Compound & Symmetry & System & Method & Result \\
\hline
rhombohedral ScInY$_2$O$_6$ & No. 146 & -3% biaxial strain in the (10-10) plane, other dimensions held & PET-OMat-S (machine-learned potential) & elastic strain energy 24.63 meV/atom; direction-averaged in-plane stress σ$_{ip}$ (positive for tension) -10.27 GPa \\
WSSe & - & sheet, -1% biaxial strain in its plane & GFN1-xTB (tight binding) & elastic strain energy 2.511 meV/atom; average in-plane stress (tensile positive) -1.352 N/m \\
zinc-blende CdTe & F-43m & +0.8% uniaxial strain along [001] & MACE-MPA-0 (machine-learned potential) & elastic strain energy 0.137 meV/atom; uniaxial tensile stress (negative in compression) 0.153 GPa \\
trigonal ordered Si$_{0.5}$Ge$_{0.25}$Sn$_{0.25}$ & No. 156 & -0.75% uniaxial strain along [1-100] & GFN1-xTB (tight binding) & elastic strain energy 0.397 meV/atom; uniaxial tensile stress (negative in compression) -0.669 GPa \\
tetragonal ScPb$_2$SbO$_6$ & No. 123 & -3% uniaxial strain along [110] & MACE-MPA-0 (machine-learned potential) & elastic strain energy 9.252 meV/atom; uniaxial tensile stress (negative in compression) -7.447 GPa \\
monoclinic ordered Ge$_{1.5}$Si$_{1.5}$N$_4$ & No. 5 & +1% uniaxial strain along [100], other dimensions held & DFT (PBE) & elastic strain energy 1.293 meV/atom; uniaxial tensile stress (negative in compression) 4.121 GPa \\
W3AlC2 & P63/mmc & +1.12% shear strain between [11-20] and [0001] & PET-OMAD-S (machine-learned potential) & elastic strain energy 0.568 meV/atom; σ$_{shear}$ 1.332 GPa \\
monoclinic ordered Ge$_{0.5}$Si$_{2.5}$N$_4$ & No. 6 & -1% biaxial strain in the (001) plane & PET-OMAD-S+D3(BJ) (machine-learned potential) & elastic strain energy 2.858 meV/atom; direction-averaged in-plane stress σ$_{ip}$ (positive for tension) -4.312 GPa \\
trigonal CdZnSSe & No. 156 & -2.4% biaxial strain in the (0001) plane & SevenNet-0 (machine-learned potential) & elastic strain energy 8.806 meV/atom; direction-averaged in-plane stress σ$_{ip}$ (positive for tension) -2.431 GPa \\
cubic Be$_4$TeO$_7$ & No. 216 & -0.5% biaxial strain in the (111) plane & PET-OMAD-S (machine-learned potential) & elastic strain energy 0.570 meV/atom; direction-averaged in-plane stress σ$_{ip}$ (positive for tension) -1.961 GPa \\
galena (lead sulfide) & - & +2.4% uniaxial strain along [001], other dimensions held & DFT (PBEsol) & elastic strain energy 6.203 meV/atom; uniaxial tensile stress (negative in compression) 3.056 GPa \\
La2C3 & I-43d & +1.6% biaxial strain in the (001) plane, other dimensions held & PET-MAD-S 1.6 (machine-learned potential) & elastic strain energy 5.652 meV/atom; direction-averaged in-plane stress σ$_{ip}$ (positive for tension) 3.243 GPa \\